* p(2×1)-O/Mo(110) (0.5 ML, threefold hollow), surface Mo atom (bonded to O and 10 Mo, and to S of the adsorbate; 1.1 Å below the adsorbate-free surface's top heavy atom) beside reacted EtSH (split into C2H5S (on Mo) and H (on Mo)), coverage 0.89 × 10¹⁴ cm⁻²: r2SCAN+rVV10 (remark: other products may be lower) Mo–O bond length 2.08 angstrom, shortest Mo–Mo bond 2.65 angstrom, longest Mo–Mo bond 3.18 angstrom, Mo–S bond length to the adsorbate 2.38 angstrom